Simulation summary

compound & space group & case & method & result \\
\hline
Al4SiGe3P4 & Cm & +2% biaxial strain in the (001) plane & DD-r2SCANH & calculated energy gap 1.11 eV \\
PtS2Cl2 & C2/m & - & vdW-DF-cx & incompressibility 38 GPa \\